r2SCAN meta-GGA gives NiAg₈ [I4/mmm] (+3% biaxial strain in the (001) plane, other dimensions held) a strain energy per atom of 19.17 meV atom⁻¹ and an average in-plane stress (σ_xx + σ_yy)/2 (tensile > 0) of 5.704 GPa.

r2SCAN meta-GGA predicts that InRbI₄O₁₂ [C2] (+0.5% biaxial strain in the (001) plane) has a strain energy per atom of 0.010 meV atom⁻¹ and an average in-plane stress (σ_xx + σ_yy)/2 (tensile > 0) of 0.249 GPa.

r2SCAN meta-GGA predicts that zincblende tin telluride has a calculated density of 4.442 g/cm³, a mean nearest-neighbor separation of 3.104 Å, a lattice parameter a of 7.168 Å and a minimum nearest-neighbour distance for Sn of 3.104 Å. When SnTe (Fm-3m) is measured, the density is 6.445 g/cm³ (single crystal, 300 K).

SCAN0 predicts that Sn₃CdS₃Se [R3m] has a theoretical minimum vertical band gap of 0.943 eV.